Calculated properties

HoB₂C₂ [P4/mbm]
functional: r2SCAN meta-GGA
intraband plasma frequency Ω_p: 5.3 eV
⟨v_F²⟩^(1/2): 0.80 ×10⁶ m/s
logarithmic moment ω_ln of the Eliashberg function: 36 meV
λ-weighted rms phonon frequency √⟨ω²⟩: 54 meV
λ⟨ω²⟩: 1500 meV²
phonon energy at which the cumulative electron-phonon coupling λ(ω) reaches half its total: 34 meV

thorium copper silicide (ThCu₂Si₂) [I4/mmm]
functional: PBEsol with spin–orbit coupling
ω_p (E ∥ a): 3.9 eV
ω_p (E ∥ c): 3.0 eV

ThCr2Si2-type BaRh₂As₂ [I4/mmm]
functional: r2SCAN meta-GGA
ω_p (E ∥ a): 4.2 eV
ω_p (E ∥ c): 3.9 eV

scandium nickel phosphide (ScNi₆P₄) [P6̄m2]
functional: r2SCAN meta-GGA
intraband plasma frequency Ω_p: 3.3 eV
⟨v_F²⟩^(1/2): 0.37 ×10⁶ m/s
D(E_F) including both spins: 0.36 per eV per atom
electron-phonon coupling strength: 0.32
electron–phonon transport coupling constant λ_tr: 0.34
phonon energy ħω where cumulative λ_tr(ω) reaches λ_tr/2: 19 meV

ErZn₂ intermetallic [Imma]
functional: r2SCAN meta-GGA
intraband plasma frequency Ω_p: 4.4 eV
⟨v_F²⟩^(1/2): 0.55 ×10⁶ m/s
D(E_F) including both spins: 0.47 per eV per atom
electron-phonon coupling strength: 0.43
electron–phonon transport coupling constant λ_tr: 0.46
phonon energy ħω where cumulative λ_tr(ω) reaches λ_tr/2: 11 meV

NbMo5 [Cmmm]
functional: r2SCAN meta-GGA
intraband plasma frequency Ω_p: 7.5 eV
⟨v_F²⟩^(1/2): 0.84 ×10⁶ m/s
D(E_F) including both spins: 0.49 per eV per atom
electron-phonon coupling strength: 0.31
electron–phonon transport coupling constant λ_tr: 0.31
phonon energy ħω where cumulative λ_tr(ω) reaches λ_tr/2: 25 meV

FeSi-type RhSn
functional: PBEsol with spin–orbit coupling
intraband plasma frequency Ω_p: 1.8 eV
⟨v_F²⟩^(1/2): 0.29 ×10⁶ m/s
D(E_F) including both spins: 0.24 per eV per atom
electron-phonon coupling strength: 0.14
electron–phonon transport coupling constant λ_tr: 0.14
phonon energy ħω where cumulative λ_tr(ω) reaches λ_tr/2: 14 meV

strontium aluminum silicide (Sr₃Al₂Si₂) [Immm]
functional: r2SCAN meta-GGA
intraband plasma frequency Ω_p: 2.3 eV
⟨v_F²⟩^(1/2): 0.47 ×10⁶ m/s
logarithmic moment ω_ln of the Eliashberg function: 18 meV
λ-weighted rms phonon frequency √⟨ω²⟩: 22 meV
λ⟨ω²⟩: 130 meV²
phonon energy at which the cumulative electron-phonon coupling λ(ω) reaches half its total: 20 meV

PtSbSe [P2₁3]
functional: PBEsol with spin–orbit coupling
intraband plasma frequency Ω_p: 3.3 eV
⟨v_F²⟩^(1/2): 0.44 ×10⁶ m/s
D(E_F) including both spins: 0.45 per eV per atom
electron-phonon coupling strength: 0.49
electron–phonon transport coupling constant λ_tr: 0.47
phonon energy ħω where cumulative λ_tr(ω) reaches λ_tr/2: 10 meV

MgAg₄Zn₄ intermetallic [I4/mmm]
functional: r2SCAN meta-GGA
ω_p (E ∥ a): 8.2 eV
ω_p (E ∥ c): 9.0 eV

hexagonal WC [P-6m2]
functional: PBEsol with spin–orbit coupling
intraband plasma frequency Ω_p: 3.0 eV
⟨v_F²⟩^(1/2): 0.49 ×10⁶ m/s
logarithmic moment ω_ln of the Eliashberg function: 42 meV
λ-weighted rms phonon frequency √⟨ω²⟩: 59 meV
λ⟨ω²⟩: 530 meV²
phonon energy at which the cumulative electron-phonon coupling λ(ω) reaches half its total: 67 meV

D03 Ta₃W [Fm3̄m]
functional: PBEsol with spin–orbit coupling
intraband plasma frequency Ω_p: 8.3 eV
⟨v_F²⟩^(1/2): 0.66 ×10⁶ m/s
D(E_F) including both spins: 1.03 per eV per atom
electron-phonon coupling strength: 0.59
electron–phonon transport coupling constant λ_tr: 0.58
phonon energy ħω where cumulative λ_tr(ω) reaches λ_tr/2: 16 meV

Tb2Au2In [P4/mbm]
functional: r2SCAN meta-GGA
ω_p (E ∥ a): 2.9 eV
ω_p (E ∥ c): 5.2 eV

V₂CP MAX phase [P6₃/mmc]
functional: r2SCAN meta-GGA
intraband plasma frequency Ω_p: 4.2 eV
⟨v_F²⟩^(1/2): 0.43 ×10⁶ m/s
D(E_F) including both spins: 0.40 per eV per atom
electron-phonon coupling strength: 0.35
electron–phonon transport coupling constant λ_tr: 0.36
phonon energy ħω where cumulative λ_tr(ω) reaches λ_tr/2: 34 meV

Ru2Al3 [I4/mmm]
functional: r2SCAN meta-GGA
ω_p (E ∥ a): 4.9 eV
ω_p (E ∥ c): 3.1 eV

zirconium molybdenum nitride (ZrMoN) [P4/nmm]
functional: r2SCAN meta-GGA
ω_p (E ∥ a): 5.2 eV
ω_p (E ∥ c): 4.7 eV

magnesium palladium platinum antimonide (MgPdPt₄Sb) [P4/mmm]
functional: r2SCAN meta-GGA
intraband plasma frequency Ω_p: 4.8 eV
⟨v_F²⟩^(1/2): 0.69 ×10⁶ m/s
logarithmic moment ω_ln of the Eliashberg function: 11 meV
λ-weighted rms phonon frequency √⟨ω²⟩: 14 meV
λ⟨ω²⟩: 37 meV²
phonon energy at which the cumulative electron-phonon coupling λ(ω) reaches half its total: 11 meV

TbAl2Ge2 [P-3m1]
functional: r2SCAN meta-GGA
intraband plasma frequency Ω_p: 4.8 eV
⟨v_F²⟩^(1/2): 0.80 ×10⁶ m/s
logarithmic moment ω_ln of the Eliashberg function: 15 meV
λ-weighted rms phonon frequency √⟨ω²⟩: 21 meV
λ⟨ω²⟩: 140 meV²
phonon energy at which the cumulative electron-phonon coupling λ(ω) reaches half its total: 15 meV

BaZn2Sn2 [P4/nmm]
functional: PBEsol with spin–orbit coupling
intraband plasma frequency Ω_p: 4.5 eV
⟨v_F²⟩^(1/2): 0.83 ×10⁶ m/s
D(E_F) including both spins: 0.28 per eV per atom
electron-phonon coupling strength: 0.43
electron–phonon transport coupling constant λ_tr: 0.41
phonon energy ħω where cumulative λ_tr(ω) reaches λ_tr/2: 8.8 meV

lanthanum ruthenium boride (LaRu₃B₂) [P6/mmm]
functional: r2SCAN meta-GGA
ω_p (E ∥ a): 4.2 eV
ω_p (E ∥ c): 5.2 eV

samarium nickel silicide (SmNi₄Si) [Cmmm]
functional: r2SCAN meta-GGA
ω_p (E ∥ a): 3.8 eV
ω_p (E ∥ b): 5.0 eV
ω_p (E ∥ c): 4.3 eV

molybdenum nitride (Mo₂N) [Pmmn]
functional: r2SCAN meta-GGA
ω_p (E ∥ a): 6.0 eV
ω_p (E ∥ b): 3.5 eV
ω_p (E ∥ c): 3.0 eV

Ti₂SnC MAX phase
functional: r2SCAN meta-GGA
intraband plasma frequency Ω_p: 4.6 eV
⟨v_F²⟩^(1/2): 0.54 ×10⁶ m/s
logarithmic moment ω_ln of the Eliashberg function: 29 meV
λ-weighted rms phonon frequency √⟨ω²⟩: 38 meV
λ⟨ω²⟩: 390 meV²
phonon energy at which the cumulative electron-phonon coupling λ(ω) reaches half its total: 30 meV

Ti₆CN₅ [C2/m]
functional: r2SCAN meta-GGA
intraband plasma frequency Ω_p: 5.4 eV
⟨v_F²⟩^(1/2): 0.56 ×10⁶ m/s
D(E_F) including both spins: 0.34 per eV per atom
electron-phonon coupling strength: 0.52
electron–phonon transport coupling constant λ_tr: 0.63
phonon energy ħω where cumulative λ_tr(ω) reaches λ_tr/2: 35 meV